DFT results

We ran ωB97M-V//ωB97X-D3(BJ) on gaseous MoCl2F2 and found that its multiplicity of the electronic ground state is 3.
We ran ωB97M-V//ωB97X-D3(BJ) on gaseous Mo(NH3)⁻ (in loosely held pieces, anion of: amminemolybdenum) and found that its 2S+1 (ground state) is 6.
When gaseous Cr(CO)4(CNMe)⁻ (anion of: tetracarbonyl(methyl isocyanide)chromium) is calculated with ωB97M-V//ωB97X-D3(BJ), the 2S+1 (ground state) is 2.
We ran ωB97M-V//ωB97X-D3(BJ) on gaseous RuCl2F3 and found that its multiplicity of the electronic ground state is 4.
When gaseous VH(vinyl)3⁻ (rearranged, anion of: hydridotrivinylvanadium) is calculated with ωB97M-V//ωB97X-D3(BJ), the 2S+1 (ground state) is 3.